First-principles data

Crystal  Space group  Case  Theory  Remark  Result
ZnTe  P6$_{4}$22, no. 181  Sn$_{Te}$ defect, substitution level 1/12  HSE06 hybrid DFT  doubtful  total magnetic moment per cell 0.500 μ_B; maximum spin magnetic moment on a single atom 0.076 μ_B
zinc-blende GaSb  F$\bar{4}$3m, no. 216  Mn$_{Ga}$ defect, substitution level 1/16  DFT (PBEsol)  doubtful  total magnetic moment per cell 4 μ_B
β-V$_{2}$O$_{5}$  -  Se$_{V}$ defect (4-fold site), substitution level 1/8  rVV10  -  total magnetic moment per cell 1 μ_B; maximum spin magnetic moment on a single atom 0.126 μ_B
BaPdNiO$_{4}$  Imma, no. 74  Sr$_{Ba}$ defect, substitution level 1/4  r2SCAN meta-GGA  -  total magnetic moment per cell 8 μ_B; maximum spin magnetic moment on a single atom 1.641 μ_B
Al$_{8}$PAs$_{3}$Sb$_{4}$  Pm, no. 6  neutral V$_{Sb}$ defect (site 4 of 4), 32 atoms per supercell  PBEsol+D3(BJ)  doubtful  total magnetic moment per cell 0.289 μ_B; maximum spin magnetic moment on a single atom 0.053 μ_B
CsRbMgSn  Amm2, no. 38  neutral Mg$_{Sn}$ defect (site 1 of 2), 32 atoms per supercell  r2SCAN meta-GGA  -  total magnetic moment per cell 2 μ_B; maximum spin magnetic moment on a single atom 0.155 μ_B
MgHgZn2S4  I-42m  Sb substituting for S, 1 in 16  PBEsol+U  doubtful  total magnetic moment per cell 0.333 μ_B; maximum spin magnetic moment on a single atom 0.081 μ_B
Ta$_{2}$O$_{5}$  Cmmm, no. 65  Ru$_{Ta}$ defect, substitution level 1/8  PBEsol+U  -  total magnetic moment per cell 3 μ_B
MgCuVO$_{4}$  Cmcm, no. 63  Cl$_{O}$ defect (4-fold site), substitution level 1/16  r2SCAN meta-GGA  -  total magnetic moment per cell 1 μ_B; maximum spin magnetic moment on a single atom 0.753 μ_B
CsBi$_{2}$Br$_{7}$  P$\bar{1}$, no. 2  neutral V$_{Br}$ defect (site 4 of 7), 40 atoms per supercell  DFT (PBEsol)  -  total magnetic moment per cell 1 μ_B; maximum spin magnetic moment on a single atom 0.167 μ_B
SnGe$_{3}$O$_{8}$  P2/m, no. 10  N$_{O}$ defect (site 3 of 4), substitution level 1/32  BEEF-vdW  -  total magnetic moment per cell 1 μ_B; maximum spin magnetic moment on a single atom 0.602 μ_B
α-PbO$_{2}$  Pbcn, no. 60  Fe$_{Pb}$ defect, substitution level 1/8  r2SCAN meta-GGA  doubtful: the moment doesn't fit the electron count, so bands are partly filled on this k-mesh  total magnetic moment per cell 3.408 μ_B; maximum spin magnetic moment on a single atom 2.675 μ_B